Calculated properties

| compound | symmetry | case | theory | remark | highest-frequency Γ mode without LO–TO splitting [cm^-1] |
|---|---|---|---|---|---|
| Fe3PtCo2 | Cmmm, No. 65 | - | EAM (force field) | without LO-TO splitting | 282 |
| Ba4Mg2BiAsSb2 | Pm | - | HSE06 | without LO-TO splitting | 264 |
| CaNi4O8 | R-3m, No. 166 | -1.5% uniaxial strain along [0001] | GGA-PBEsol | without LO-TO splitting | 607 |
| CaNiAgSi2 | I-4m2 | - | HSE06 | without LO-TO splitting | 386 |
| Nb5Cr | Cmmm, No. 65 | - | HSE06 | without LO-TO splitting | 258 |
| Na2TlPSe4 | I-42m | - | MACE-MPA-0 (machine-learned potential) | without LO-TO splitting | 381 |
| TiAu5 | Cmmm, No. 65 | - | GGA-PBEsol | without LO-TO splitting | 205 |
| TaVW2 | Imm2, No. 44 | - | GGA-PBEsol | without LO-TO splitting | 271 |
| CoPt3 | Pm-3m, No. 221 | +3% biaxial strain in the (001) plane | PET-OMat-S (machine-learned potential) | without LO-TO splitting | 183 |
| Sr2Ir2InSi | P4mm, No. 99 | - | GGA-PBEsol | without LO-TO splitting | 349 |
| In2Al3AsBi4 | R3m | - | r²SCAN | without LO-TO splitting | 298 |
| Ta5Mo | Cmmm, No. 65 | - | PET-OMAD-S (machine-learned potential) | without LO-TO splitting | 207 |
| Al2SnTe | I-42d, No. 122 | - | r2SCAN+D3(BJ) | without LO-TO splitting | 346 |
| TiCu2Ni2 | I4/mmm, No. 139 | - | GGA-PBEsol | without LO-TO splitting | 269 |
| In3Al2N2P3 | R3m, No. 160 | +2.4% uniaxial strain along [1-100] | r²SCAN | without LO-TO splitting | 704 |
| CsClF6 | R-3, No. 148 | - | r2SCAN+D3(BJ)-ATM | without LO-TO splitting | 578 |
| Rb2SrOsO6 | Fm-3m, No. 225 | - | r²SCAN | without LO-TO splitting | 849 |
| CsHgInI6 | P312, No. 149 | - | LDA | without LO-TO splitting | 151 |
| SnCl2 | C2/m | +2.4% biaxial strain in the (100) plane | r2SCAN+rVV10 | without LO-TO splitting | 242 |
| Co8B3C | P422, No. 89 | - | HSE06 | doubtful: it relaxed to a cell whose proportions differ from the given one's by over 8%; without LO-TO splitting | 490 |
| CsMgH2F | P4/mmm, No. 123 | - | r²SCAN | without LO-TO splitting | 887 |
| RuPt2Li | P4/mmm, No. 123 | - | GGA-PBEsol | without LO-TO splitting | 406 |
| NbCo4Ga | F-43m, No. 216 | - | PET-OMat-S (machine-learned potential) | without LO-TO splitting | 386 |
| PtNi2Co3 | P4/mmm, No. 123 | on the lattice of PtNi2Al3 | BEEF-vdW | without LO-TO splitting | 204 |
| Rh4Pt | I4/m | - | HSE06 | without LO-TO splitting | 213 |
| Rh5Cu | P4/mmm, No. 123 | at 4 GPa | PET-OMat-S (machine-learned potential) | without LO-TO splitting | 249 |
| W3VSi2C6 | P3m1, No. 156 | at 2.5 GPa | GGA-PBEsol | without LO-TO splitting | 781 |
| PtZn2Cu4 | I4/mmm, No. 139 | - | MACE-MPA-0 (machine-learned potential) | without LO-TO splitting | 250 |
| CuZn2GaTe4 | I-42m, No. 121 | -0.8% biaxial strain in the (100) plane | HSE06 | without LO-TO splitting | 206 |
| WPt2Cu | P4/mmm | - | GGA-PBEsol | without LO-TO splitting | 221 |
| BaSr2MgSi2O8 | P-3m1 | - | vdW-DF3-opt2 | without LO-TO splitting | 983 |
| nickel monoboride | I41/amd, No. 141 | - | GGA-PBEsol | without LO-TO splitting | 786 |